Calculated properties

Within RPBE, the hexagonal ScNbNi6(0001) surface (#194) (remark: on the ScNi3 side of (0001), O next to Sc, H to Ni and Sc) is found to have a RPBE activation energy for H2O* dissociation of 0.46 eV and a RPBE energy of the H2O dissociation transition state relative to the gas-phase molecule and clean surface of -0.07 eV.
The (112) surface of Hf2Ge (I4/mcm) was studied in RPBE (remark: on (112), next to Hf), where its RPBE activation energy for H2O* dissociation equals 0.27 eV, its RPBE energy of the H2O dissociation transition state relative to the gas-phase molecule and clean surface equals -0.409 eV and its E_ads(dissociated H2O, adjacent fragments, RPBE) equals -2.70 eV.